1. HfPd<sub>5</sub> in Cmmm, no. 65: DFT-r2SCAN enthalpy of formation -0.65 eV atom⁻¹